First-principles data

Compound; Space group; Method; Remark; Enthalpy of formation [eV per atom]
Ru2CuO6; #136; BEEF-vdW; doubtful: it includes the strain energy of another functional's geometry; -0.86
WNi2Co; #40; MACE-MPA-0 (machine-learned potential); -; -0.08
Pt6Al5In3Si; #146; MACE-MPA-0 (machine-learned potential); -; -0.70
Ti3MoRh2; P-3m1; GAM; doubtful: it includes the strain energy of another functional's geometry; -0.54